{"formula": "amorphous Ta2O5 with 4.7 OH per nm²", "case": "MoO2Cl2 adsorbed on a full inhibitor layer of acetic acid (bound by AcOH + OH* → C2H3O2* + H2O; 3.9 per nm²), less one molecule per cell,, 1.27 nm² cell", "xc": "r2SCAN+rVV10", "remark": "one patch of a glass that a learned potential made; the slab has a lower form", "closest O···Ta contact, O of the molecule to Ta of the surface [Å]": 2.16, "minimum interatomic distance between Mo of the adsorbed molecule and O of the inhibitor layer [Å]": 2.07, "Δz of the precursor's Mo from the undisturbed layer's top heavy atom, positive above it [Å]": -2.8, "net Bader charge of the adsorbed molecule [e]": -0.14}